Computed values

When hexagonal SiP in P63/mmc is calculated with HSE06, the HSE06 Fermi surface complexity factor for electrons is 5.6, the HSE06 conduction-band effective mass in the light-mass direction is 0.25 m0, the maximum eigenvalue of the electron effective mass tensor at the HSE06 level is 1.75 m0, the HSE06 minimum direct CB1–CB2 splitting near the CBM is 0.00 eV, the assured Fermi surface complexity factor for electrons from HSE06 is 5.6 and the assured DOS mass m_d* for electrons from HSE06 is 1.12 m0.